Calculated properties

r2SCAN+rVV10, against HSE06's band edges run on ZnGe2I6 in P-3m1, no. 164, substitutional gallium on the germanium site (Ga_Ge) finished: EC − ED = 1.28 eV, defect acceptor level above the valence band edge = 1.03 eV, ionization energy of the deepest defect level, measured from the nearer band edge = 1.03 eV
DFT-r2SCAN run on AlY2GeSi in Imm2, no. 44 finished: mean atomic volume = 21 Å³/atom
r2SCAN+U run on MgVSi2O6 in P21/c finished: largest atomic magnetic moment = 2.20 μB, μ_0M_s = 0.00 T, energy of the lowest non-ferromagnetic order relative to the ferromagnetic state = -87 meV per magnetic atom
a fit to the RPA's screening (on r2SCAN's bands) run on zinc-blende beryllium telluride finished: screening parameter μ = 1.21 Å⁻¹